DFT results

compound & space group & case & functional & volume [Å³/atom] \\
\hline
CoPt2 intermetallic & Immm & magnetic configuration: parallel & vdW-DF2 & 15.8 \\
K3NaAu2As2 (potassium sodium gold arsenide) & Pm & at p = 2 GPa & HSE06 & 26.5 \\
Ta2SiC & P63/mmc & - & LDA & 13.4 \\
La4Pd3Rh & P-1 & +1% biaxial strain in the (001) plane & HSE06 & 25.4 \\
CoNiCu intermetallic & P3m1 & at p = 8 GPa & PBEsol & 10.3 \\
C2H6Hg & P2_1/c & at p = 2 GPa & HSE06+D3 & 9.5 \\
In5GaSb5As & P3m1 & -0.75% biaxial strain in the (0001) plane & r2SCAN & 32.7 \\
Ba8LaYN10 & P4 & - & r2SCAN & 21.1 \\